Simulation summary

| Compound | Symmetry | Theory | Density of states within about 0.4 eV of the Fermi level [states/eV per atom] |
|---|---|---|---|
| BaRh2GaAs | I4mm, tetragonal | r²SCAN+SOC | 0.316 |